At the GGA-PBEsol level, trigonal Ni4Cu5Sn3 in P3m1 (under biaxial strain of -0.5% in the (11-20) plane) shows a volume of 13.1 Å^3/atom. At the r²SCAN level, tetragonal Hf3C2 in P4/mbm shows a volume of 13.6 Å^3/atom. At the GGA-PBEsol level, Cu2HgAl2S5 in P1 (Cm order with 37% unlike pairs) shows a unit cell dimension a of 3.809 Å, a cell parameter along the b axis of 5.375 Å, a lattice constant c of 10.18 Å, a ρ of 4.545 g/cm³ and an average nearest-neighbour interatomic distance of 2.241 Å. At the MACE-MPA-0+D3(BJ) (machine-learned potential) level, monoclinic ZrPtSSe3 in Pm (remark: without LO-TO splitting) shows an ω_max(Γ) of 341 cm-1.